slab model of the orthorhombic Pca21 HfO$_2$ (001) surface (free-standing, 6 cation layers), polar axis c, 1×2 cell, with 2 × (OH⁻ added on the positive face and H⁺ added on the negative face), doped with 1 Ta for Hf and 1 N for O per 52 Å² cell, dopants in the outermost cation layer at the polarization's negative face
functional: LDA on r2SCAN+rVV10 geometries
remark: not checked against measurements; includes a lasting rearrangement of the host; sensitive to the arrangement of H
change on doping in the vacuum-level step (polarization's positive face minus polarization's negative face): -1.42 eV

a free-standing (001) film of 6 cation layers cut from polar orthorhombic (Pca21) ZrO2, polar axis c, 1×2 cell, with 2 × (OH⁻ added on the positive face and H⁺ added on the negative face), doped with 1 Sr for Zr and 1 O vacancy per 53 Å² cell, dopants in the middle layers
functional: r2SCAN on r2SCAN+rVV10 geometries
remark: not checked against measurements; sensitive to the arrangement of H; its sign can depend on which middle layer the dopants took
change on doping in the vacuum-level step (polarization's positive face minus polarization's negative face): -1.40 eV

slab model of the orthorhombic Pca21 HfO$_2$ (001) surface (free-standing, 6 cation layers), c-axis polarization, 1×2 cell (52 Å²) containing 1 O vacancy and 2 In in place of Hf, the dopants in the outermost cation plane on the P− side, with 2 OH⁻ adsorbed on P+ and 2 H⁺ on P−
functional: r2SCAN on r2SCAN+rVV10 geometries
remark: not checked against measurements; sensitive to the arrangement of H
change on doping in the vacuum-level step (polarization's positive face minus polarization's negative face): -0.07 eV

slab model of the orthorhombic Pca21 HfO$_2$ (001) surface (free-standing, 6 cation layers), polar axis c, 1×2 cell, with 2 × (OH⁻ added on the positive face and H⁺ added on the negative face), doped with 1 Ti for Hf per 52 Å² cell, dopants in the middle layers
functional: r2SCAN+rVV10
remark: not checked against measurements; sensitive to the arrangement of H; its sign can depend on which middle layer the dopants took
change on doping in the vacuum-level step (polarization's positive face minus polarization's negative face): 0.00 eV

slab model of the orthorhombic Pca21 HfO$_2$ (001) surface (free-standing, 6 cation layers), polar axis c, 1×2 cell, with 2 × (OH⁻ added on the positive face and H⁺ added on the negative face), doped with 1 Y for Hf and 1 interstitial H per 52 Å² cell, dopants in the outermost cation layer at the polarization's positive face
functional: r2SCAN+rVV10
remark: not checked against measurements; sensitive to the arrangement of H
change on doping in the vacuum-level step (polarization's positive face minus polarization's negative face): -0.56 eV

slab model of the orthorhombic Pca21 HfO$_2$ (001) surface (free-standing, 6 cation layers), polar axis c, 1×2 cell, with 2 × (OH⁻ added on the positive face and H⁺ added on the negative face), doped with 1 N for O and 1 F for O per 52 Å² cell, dopants in the middle layers
functional: r2SCAN+rVV10
remark: not checked against measurements; sensitive to the arrangement of H; its sign can depend on which middle layer the dopants took
change on doping in the vacuum-level step (polarization's positive face minus polarization's negative face): -0.28 eV

a free-standing (001) film of 6 cation layers cut from polar orthorhombic (Pca21) Hf0.5Zr0.5O2, polar axis c, Hf and Zr in alternate planes, 1×2 cell, with 2 × (OH⁻ added on the positive face and H⁺ added on the negative face), doped with 2 Y for Hf and 1 O vacancy per 53 Å² cell, dopants in the outermost cation layer at the polarization's negative face
functional: r2SCAN+rVV10
remark: not checked against measurements; sensitive to the arrangement of H
change on doping in the vacuum-level step (polarization's positive face minus polarization's negative face): -0.77 eV

slab model of the orthorhombic Pca21 ZrO$_2$ (001) surface (free-standing, 6 cation layers), germanium substituted for zirconium in the surface cation layer on the positive polar side, 1 per 53 Å² (1×2) cell, each cell with 2 OH⁻ added on the positive side and 2 H⁺ on the negative, polar axis along c
functional: PBEsol on r2SCAN+rVV10 geometries
remark: not checked against measurements; sensitive to the arrangement of H
change on doping in the vacuum-level step (polarization's positive face minus polarization's negative face): -0.08 eV

slab model of the orthorhombic Pca21 HfO$_2$ (001) surface (free-standing, 6 cation layers), polarization along c, 1×2 surface cell, positive and negative polar surfaces bearing 2 OH⁻ and 2 H⁺ respectively, La-doped (2 on Hf sites, with 1 O vacancy, per 52 Å² cell), dopants in the surface cation layer on the positive side
functional: PBEsol on r2SCAN+rVV10 geometries
remark: not checked against measurements; sensitive to the arrangement of H
change on doping in the vacuum-level step (polarization's positive face minus polarization's negative face): -0.33 eV

slab model of the orthorhombic Pca21 HfO$_2$ (001) surface (free-standing, 6 cation layers), polar axis c, 1×2 cell, with 2 × (OH⁻ added on the positive face and H⁺ added on the negative face), doped with 1 Zr for Hf per 52 Å² cell, dopants in the middle layers
functional: PBEsol on r2SCAN+rVV10 geometries
remark: not checked against measurements; sensitive to the arrangement of H; its sign can depend on which middle layer the dopants took
change on doping in the vacuum-level step (polarization's positive face minus polarization's negative face): 0.01 eV

slab model of the orthorhombic Pca21 Hf$_{0.5}$Zr$_{0.5}$O$_2$ (001) surface (free-standing, 6 cation layers), polar axis c, Hf and Zr in alternate planes, 1×2 cell, with 2 × (OH⁻ added on the positive face and H⁺ added on the negative face), doped with 2 Gd for Hf and 1 O vacancy per 53 Å² cell, dopants in the outermost cation layer at the polarization's negative face
functional: LDA on r2SCAN+rVV10 geometries
remark: not checked against measurements; sensitive to the arrangement of H
change on doping in the vacuum-level step (polarization's positive face minus polarization's negative face): -0.45 eV

slab model of the orthorhombic Pca21 Hf$_{0.5}$Zr$_{0.5}$O$_2$ (001) surface (free-standing, 6 cation layers), polar axis c, Hf and Zr in alternate planes, 1×2 cell, with 2 × (OH⁻ added on the positive face and H⁺ added on the negative face), doped with 1 Si for Hf per 53 Å² cell, dopants in the outermost cation layer at the polarization's positive face
functional: r2SCAN+rVV10
remark: not checked against measurements; sensitive to the arrangement of H
change on doping in the vacuum-level step (polarization's positive face minus polarization's negative face): -0.15 eV

slab model of the orthorhombic Pca21 ZrO$_2$ (001) surface (free-standing, 6 cation layers), polar axis c, 1×2 cell, with 2 × (OH⁻ added on the positive face and H⁺ added on the negative face), doped with 2 N for O and 1 O vacancy per 53 Å² cell, dopants in the outermost cation layer at the polarization's positive face
functional: r2SCAN+rVV10
remark: not checked against measurements; includes a lasting rearrangement of the host; sensitive to the arrangement of H
change on doping in the vacuum-level step (polarization's positive face minus polarization's negative face): 0.61 eV

slab model of the orthorhombic Pca21 Hf$_{0.5}$Zr$_{0.5}$O$_2$ (100) surface (free-standing, 6 cation layers), polar axis c, Hf and Zr in alternate planes, 1×2 cell, bare, doped with 1 La for Hf and 1 interstitial H per 51 Å² cell, dopants in the middle layers
functional: r2SCAN on r2SCAN+rVV10 geometries
remark: not checked against measurements; its sign can depend on which middle layer the dopants took
change on doping in the vacuum-level step (face with the higher vacuum level before doping minus face with the lower vacuum level before doping): -0.19 eV

slab model of the orthorhombic Pca21 Hf$_{0.5}$Zr$_{0.5}$O$_2$ (001) surface (free-standing, 6 cation layers), polar axis c, Hf and Zr in alternate planes, 1×2 cell, with 2 × (OH⁻ added on the positive face and H⁺ added on the negative face), doped with 1 Sr for Hf and 1 O vacancy per 53 Å² cell, dopants in the middle layers
functional: LDA on r2SCAN+rVV10 geometries
remark: not checked against measurements; the doped film is only metastable; sensitive to the arrangement of H; its sign can depend on which middle layer the dopants took
change on doping in the vacuum-level step (polarization's positive face minus polarization's negative face): -0.42 eV

slab model of the orthorhombic Pca21 HfO$_2$ (001) surface (free-standing, 6 cation layers), polarization along c, 1×2 surface cell, positive and negative polar surfaces bearing 2 OH⁻ and 2 H⁺ respectively, Be-doped (1 on Hf sites, with 1 O vacancy, per 52 Å² cell), dopants in the surface cation layer on the positive side
functional: r2SCAN on r2SCAN+rVV10 geometries
remark: not checked against measurements; includes a lasting rearrangement of the host; sensitive to the arrangement of H
change on doping in the vacuum-level step (polarization's positive face minus polarization's negative face): 0.22 eV